Calculated properties

a-Ge₀.₃₅Te₀.₁₇Se₀.₄₈ / DFT (r2SCAN) (remark: a learned potential made the glass) / static relative permittivity εr 13.2
amorphous Hf92Ba8 oxide / DFT (r2SCAN) (remark: a learned potential made the glass) / static relative permittivity εr 19.0
amorphous Zn46In31Si14Al9 oxide / r2SCAN with HSE06's shift (remark: a learned potential made the glass) / refractive index (633 nm) 1.918
a-Ti₀.₇₇Hf₀.₂₃O₂ / DFT (r2SCAN) (remark: a learned potential made the glass) / static relative permittivity εr 28.0
a-Sn₀.₅₅In₀.₁₉Si₀.₁₈Zn₀.₀₈O₁.₈₂₅ / r2SCAN+rVV10 (remark: a learned potential made the glass) / mass density 5.895 g cm⁻³ / elastic modulus 119 GPa / average coordination number of the cations 5.45 / mean nearest-neighbour bond distance 2.026 Å / energy of formation -1.97 eV/atom
a-Al₀.₃₈Zr₀.₂₄Ta₀.₂₁Nb₀.₁₇O₂ / r2SCAN with HSE06's shift (remark: a learned potential made the glass) / calculated Tauc gap energy ET 4.52 eV / refractive index (633 nm) 2.039
a-Sn₀.₇₉Al₀.₂₁O₁.₈₉₅ / r2SCAN with HSE06's shift (remark: a learned potential made the glass) / calculated Tauc gap energy ET 2.49 eV / refractive index (633 nm) 1.995
amorphous La2O3-HfO2 (molar ratio 53.8:46.2) / r2SCAN+rVV10 (remark: a learned potential made the glass) / mass density 7.109 g cm⁻³ / elastic modulus 91.9 GPa / average coordination number of the cations 6.54 / mean nearest-neighbour bond distance 2.371 Å / energy of formation -3.73 eV/atom
a-Ta₀.₅₉Sr₀.₁₈Zr₀.₁₈Si₀.₀₅O₂.₁₁₅ / r2SCAN+rVV10 (remark: a learned potential made the glass) / mass density 6.552 g cm⁻³ / elastic modulus 84.7 GPa / average coordination number of the cations 6.09 / mean nearest-neighbour bond distance 2.135 Å / energy of formation -3.21 eV/atom
a-Al₀.₇₇B₀.₂₃O₁.₅ / r2SCAN+rVV10 (remark: a learned potential made the glass) / mass density 2.936 g cm⁻³ / elastic modulus 139 GPa / average coordination number of the cations 4.35 / mean nearest-neighbour bond distance 1.748 Å / energy of formation -3.05 eV/atom
amorphous Si81Al19 oxynitride with 30% N / DFT (r2SCAN) (remark: a learned potential made the glass) / static relative permittivity εr 6.03
a-SiBOxNy (Si:B = 93:7, O:N = 35:65) / r2SCAN+rVV10 (remark: a learned potential made the glass) / mass density 2.822 g cm⁻³ / elastic modulus 191 GPa / average coordination number of the cations 3.96 / mean nearest-neighbour bond distance 1.695 Å / energy of formation -1.61 eV/atom
amorphous Zr65Al27Ge8 oxide / DFT (r2SCAN) (remark: a learned potential made the glass) / static relative permittivity εr 18.6
amorphous Al56P24Si13La7 oxide / r2SCAN with HSE06's shift (remark: a learned potential made the glass) / refractive index (633 nm) 1.617
a-Ge₀.₄₉Sb₀.₀₆Te₀.₁₈Se₀.₂₇ / r2SCAN with HSE06's shift (remark: a learned potential made the glass; this method failed a lab check: Tauc gap, between like materials) / calculated Tauc gap energy ET 0.508 eV
amorphous La68Ti25Al7 oxide / r2SCAN with HSE06's shift (remark: a learned potential made the glass) / calculated Tauc gap energy ET 4.67 eV / refractive index (633 nm) 2.092
a-Sn₀.₁₃Ge₀.₁₃Si₀.₁₁Te₀.₆₃ / r2SCAN with HSE06's shift (remark: a learned potential made the glass; this method failed a lab check: Tauc gap, between like materials) / calculated Tauc gap energy ET 0.426 eV
a-AlSrOxNy (Al:Sr = 54:46, O:N = 79:21) / r2SCAN with HSE06's shift (remark: a learned potential made the glass) / calculated Tauc gap energy ET 3.80 eV / refractive index (633 nm) 1.813
amorphous In36Sn34Si30 oxide / DFT (r2SCAN) (remark: a learned potential made the glass) / static relative permittivity εr 12.0
a-Ta₀.₉₅Al₀.₀₅O₂.₄₅ / r2SCAN with HSE06's shift (remark: a learned potential made the glass) / calculated Tauc gap energy ET 4.69 eV / refractive index (633 nm) 2.097
amorphous Zn36Mg27Sn22In15 oxide / r2SCAN+rVV10 (remark: a learned potential made the glass) / mass density 5.584 g cm⁻³ / elastic modulus 114 GPa / average coordination number of the cations 4.97 / mean nearest-neighbour bond distance 2.053 Å / energy of formation -1.96 eV/atom
a-SiCaOxNy (Si:Ca = 87:13, O:N = 47:53) / r2SCAN with HSE06's shift (remark: a learned potential made the glass) / calculated Tauc gap energy ET 5.26 eV / refractive index (633 nm) 1.810
a-Sn₀.₆₆Ga₀.₁₉Mg₀.₀₈W₀.₀₇O₁.₈₉₅ / r2SCAN+rVV10 (remark: a learned potential made the glass) / mass density 6.294 g cm⁻³ / elastic modulus 126 GPa / average coordination number of the cations 5.60 / mean nearest-neighbour bond distance 2.026 Å / energy of formation -1.89 eV/atom
a-Si₀.₁₅Te₀.₈₅O₂ / r2SCAN with HSE06's shift (remark: a learned potential made the glass) / calculated Tauc gap energy ET 3.57 eV / refractive index (633 nm) 2.102
a-SiAlOxNy (Si:Al = 63:37, O:N = 50:50) / r2SCAN with HSE06's shift (remark: a learned potential made the glass) / calculated Tauc gap energy ET 5.21 eV / refractive index (633 nm) 1.819
Fe₀.₆Nb₀.₁₆P₀.₂₄ metallic glass / DFT (r2SCAN) (remark: a learned potential made the glass) / mass density 7.218 g cm⁻³ / mean coordination 11.8 / mean nearest-neighbour bond distance 2.622 Å / energy of formation -0.222 eV/atom
amorphous Al34Hf26Ti26Sc14 oxide / r2SCAN+rVV10 (remark: a learned potential made the glass) / mass density 5.416 g cm⁻³ / elastic modulus 140 GPa / average coordination number of the cations 5.66 / mean nearest-neighbour bond distance 1.986 Å / energy of formation -3.46 eV/atom
a-Ta₀.₃₇Hf₀.₃₅Al₀.₂₈O₂.₀₄₅ / r2SCAN+rVV10 (remark: a learned potential made the glass) / mass density 7.475 g cm⁻³ / elastic modulus 130 GPa / average coordination number of the cations 5.72 / mean nearest-neighbour bond distance 1.995 Å / energy of formation -3.31 eV/atom
a-SiCaAlOxNy (Si:Ca:Al = 65:26:9, O:N = 56:44) / r2SCAN with HSE06's shift (remark: a learned potential made the glass) / calculated Tauc gap energy ET 4.86 eV / refractive index (633 nm) 1.800
a-Ge₀.₂₅As₀.₂₇Te₀.₁₈Se₀.₃ / r2SCAN with HSE06's shift (remark: a learned potential made the glass) / refractive index (1550 nm) 3.436
amorphous ZnO-In2O3-ZrO2 (molar ratio 65.5:21.2:13.3) / DFT (r2SCAN) (remark: a learned potential made the glass) / static relative permittivity εr 16.9
a-Si–C–N (88 at.% Si, 5 at.% C and 7 at.% N, density 2.356 g/cm³) / r2SCAN+rVV10 (remark: a learned potential made the glass) / elastic modulus 131 GPa / mean nearest-neighbour bond distance 2.265 Å / energy of formation 0.140 eV/atom / mean normal stress (positive in compression) -1.9 GPa